First-principles data

r2SCAN+rVV10 gives K3La2ThS6 (space group C2/m, monoclinic) a permittivity at 633 nm (ε1) of 4.6 and a permittivity at 633 nm (ε2) of 1.6.

r2SCAN+rVV10 predicts that LaAgSb (space group P63/mmc, hexagonal) has a mean Bader basin volume (La) of 23.5 Å³, a mean Bader basin volume (Ag) of 22.7 Å³ and a mean Bader basin volume (Sb) of 34.5 Å³.

DFT (r2SCAN) gives CrS2 (space group Fd-3m, cubic) an interband ε2 (3 eV) of 12 and an interband ε2 (5 eV) of 8.3.

r2SCAN+rVV10 predicts that BaCaCuTe3 (space group Cmcm) has an interband ε2 (3 eV) of 1.3 and an interband ε2 (5 eV) of 7.9.